{"compound": "NaCl-type AlN with 4.17% Sr and 4.17% Ge substitution on the cation sublattice", "system": "fully relaxed, single Al₄₄Sr₂Ge₂N₄₈ SQS", "method": "DFT-LDA", "remark": "not checked against measurements", "a-axis lattice parameter [Å]": 4.080}
{"compound": "zinc blende ZnO with Zr on 4.17% of the cation sites and compensating vacancies on 4.17% of the cation sites", "system": "stress-free, one quasi-random Zn44Zr2O48 cell", "method": "r2SCAN+rVV10", "remark": "not checked against measurements", "a-axis lattice parameter [Å]": 4.535}
{"compound": "perovskite BaTiO3 with 1 Al for Ti and 1 interstitial H in 8 formula units", "system": "lowest arrangement found, stress-free, space group P1, pseudocubic axes a ≤ b ≤ c", "method": "DFT-LDA", "remark": "not checked against measurements", "cell length a [Å]": 3.916, "lattice parameter b [Å]": 3.953, "cell length c [Å]": 3.967, "V per formula unit [Å³]": 61.41, "mean angle subtended at a shared anion by adjacent octahedral cations [°]": 175.0, "maximum deviation of the cell angles from 90° [°]": 0.4}
{"compound": "(Zn, Zr) co-doped layered hexagonal AlN with 16.7% Zn and 16.7% Zr on the cation sites, layers held flat", "system": "epitaxially strained to the (0001) plane of the wurtzite phase at +3% biaxial strain, single Al₃₂Zn₈Zr₈N₄₈ SQS", "method": "DFT-LDA", "remark": "not checked against measurements", "a-axis lattice parameter [Å]": 3.296, "c-axis length [Å]": 4.418}
{"compound": "NaCl-type AlN with 25% Be and 25% Ge substitution on the cation sublattice", "system": "fully relaxed, single Al₂₄Be₁₂Ge₁₂N₄₈ SQS", "method": "DFT (PBEsol)", "remark": "not checked against measurements", "a-axis lattice parameter [Å]": 4.052}
{"compound": "rock salt GaN with Sr on 4.17% of the cation sites and Sn on 4.17% of the cation sites", "system": "stress-free, one quasi-random Ga44Sr2Sn2N48 cell", "method": "r2SCAN+rVV10", "remark": "not checked against measurements", "a-axis lattice parameter [Å]": 4.283}
{"compound": "layered hexagonal (held flat) AlN with Zn on 8.33% of the cation sites and Hf on 8.33% of the cation sites", "system": "clamped to the wurtzite phase's (0001) plane at -1% biaxial strain, one quasi-random Al40Zn4Hf4N48 cell", "method": "r2SCAN+rVV10", "remark": "not checked against measurements", "a-axis lattice parameter [Å]": 3.130, "c-axis length [Å]": 4.588}
{"compound": "polar Pca2₁ Hf₀.₅Zr₀.₅O₂ with cation-site Y and anion-site F fractions of 3.12% and 1.56% respectively", "system": "fully relaxed, single Zr₁₆Hf₁₅YO₆₃F SQS", "method": "HSE06 hybrid DFT", "remark": "not checked against measurements", "a-axis lattice parameter [Å]": 5.265, "lattice constant b [Å]": 5.056, "c-axis length [Å]": 5.085}